DFT results

Calculations on a surface O atom (bonded to 2 Hf, and to Ta of the adsorbate; 0.1 Å below the adsorbate-free surface's top heavy atom) beside the adsorbed product of the step O-H* + Ta(NMe2)5 → O-Ta(NMe2)4* + HNMe2 on OH-terminated m-HfO2(001) (7.6 bridging OH nm⁻²) (at a coverage of 0.95/nm²) with PBEsol ΔSCF on r2SCAN+rVV10 geometries (remark: its lab check passed, but had no case like this; the product may have lower forms) yield an O 1s binding energy (referenced to the vacuum level of the adsorbate-free surface, calibrated to one measured line) of 534.90 eV and an O 1s binding energy shift relative to the substrate peak of -0.50 eV.
Calculations on a surface O atom (bonded to H and Si, and to Zr of the adsorbate; level with the adsorbate-free surface's top heavy atom) beside the adsorbed product of the step O-Zr(NEtMe)3* + NH3 → O-Zr(NH2)(NEtMe)2* + HNEtMe (earlier: Zr(NEtMe)4 binds at O-H and loses NEtMe as HNEtMe) on α-cristobalite SiO2(101) surface with 4.9 single silanol groups per nm² (at a coverage of 0.61/nm²) with r2SCAN ΔSCF on r2SCAN+rVV10 geometries (remark: its lab check passed, but had no case like this; the product may have lower forms) yield an O 1s binding energy (referenced to the vacuum level of the adsorbate-free surface, calibrated to one measured line) of 538.97 eV, an O 1s binding energy shift relative to the substrate peak of 1.00 eV, an initial-state contribution to the O 1s core-level shift relative to the substrate peak of 0.83 eV and a final-state component of the O 1s CLS (referenced to the substrate line) of 0.17 eV.